First-principles data

r2SCAN + spin-orbit coupling predicts that Ba2Cd2O2TeS (P3m1, #156) has a valence-band spin splitting Δv of 0.00 meV and an energy separation of the spin-split conduction bands of 0.00 meV.
r2SCAN + spin-orbit coupling predicts that C6H11NO3 (P21, #4) has a valence-band spin splitting Δv of 0.00 meV and an energy separation of the spin-split conduction bands of 0.00 meV.
r2SCAN + spin-orbit coupling predicts that C5H9NO (P21/c, #14) has a valence-band spin splitting Δv of 0.00 meV, a valence-band spin-splitting coefficient α of 0.00 eV Å, an energy separation of the spin-split conduction bands of 0.00 meV and a spin-splitting coefficient α for conduction electrons of 0.00 eV Å.
r2SCAN + spin-orbit coupling gives Ra3Ir2H12 (P-3m1, #164) a valence-band spin splitting Δv of 0.00 meV, a valence-band spin-splitting coefficient α of 0.00 eV Å, an energy separation of the spin-split conduction bands of 0.00 meV and a spin-splitting coefficient α for conduction electrons of 0.00 eV Å.
r2SCAN + spin-orbit coupling predicts that Sr2GaAlTe5 (Cmc21, #36) has a valence-band spin splitting Δv of 0.00 meV, a valence-band spin-splitting coefficient α of 0.07 eV Å, an energy separation of the spin-split conduction bands of 14 meV and a spin-splitting coefficient α for conduction electrons of 0.66 eV Å.
r2SCAN + spin-orbit coupling gives ZnIn2TeSe3 (P1, #1) a valence-band spin splitting Δv of 0.00 meV, a valence-band spin-splitting coefficient α of 0.24 eV Å, an energy separation of the spin-split conduction bands of 0.00 meV and a spin-splitting coefficient α for conduction electrons of 0.32 eV Å.
r2SCAN + spin-orbit coupling gives TlGeBrF6 (P1) a valence-band spin splitting Δv of 24 meV, an energy separation of the spin-split conduction bands of 7 meV and a spin-splitting coefficient α for conduction electrons of 0.29 eV Å.
r2SCAN + spin-orbit coupling predicts that CaMg2Bi2 (P-3m1, #164) has a valence-band spin splitting Δv of 0.00 meV, a valence-band spin-splitting coefficient α of 0.00 eV Å, an energy separation of the spin-split conduction bands of 0.00 meV and a spin-splitting coefficient α for conduction electrons of 0.00 eV Å.
r2SCAN + spin-orbit coupling gives FrSbO(OH)4 (P-1, #2) a valence-band spin splitting Δv of 0.00 meV, a valence-band spin-splitting coefficient α of 0.00 eV Å, an energy separation of the spin-split conduction bands of 0.00 meV and a spin-splitting coefficient α for conduction electrons of 0.00 eV Å.
r2SCAN + spin-orbit coupling predicts that C9H12N8 (P-1, #2) has a valence-band spin splitting Δv of 0.00 meV, a valence-band spin-splitting coefficient α of 0.00 eV Å, an energy separation of the spin-split conduction bands of 0.00 meV and a spin-splitting coefficient α for conduction electrons of 0.00 eV Å.
r2SCAN + spin-orbit coupling gives Mg2NbN3 (C2/c, #15) a valence-band spin splitting Δv of 0.00 meV, a valence-band spin-splitting coefficient α of 0.00 eV Å, an energy separation of the spin-split conduction bands of 0.00 meV and a spin-splitting coefficient α for conduction electrons of 0.00 eV Å.
r2SCAN + spin-orbit coupling gives C14H13BN6ORuS (P-1, #2) a valence-band spin splitting Δv of 0.00 meV, a valence-band spin-splitting coefficient α of 0.00 eV Å, an energy separation of the spin-split conduction bands of 0.00 meV and a spin-splitting coefficient α for conduction electrons of 0.00 eV Å.